DFT results

Crystal & Symmetry & Case & Method & Remark & Result \\
\hline
MgCdZnO3 & P-3m1 & - & DFT-PBEsol & doubtful & static ε$_{r}$ 19.1 \\
Sc$_{2}$B & P$\bar{3}$m1 & at the lattice parameters of Sc$_{2}$C & HSE06+D3(BJ) & without LO-TO splitting & highest Γ-point phonon frequency 581 cm^-1 \\
Mn$_{2}$OsSi & Pmmm & under biaxial strain of +2.4% in the (100) plane & MACE-MPA-0 (machine-learned potential) & without LO-TO splitting & highest Γ-point phonon frequency 286 cm^-1 \\
ScW$_{5}$ & Cmmm & - & DFT-PBEsol & - & wavenumber of the lowest-lying optical phonon at the Brillouin zone centre (negative if imaginary) 142.3 cm^-1; λ$_{ep}$ 0.369; electron mean free path λ (300 K) 11.61 nm \\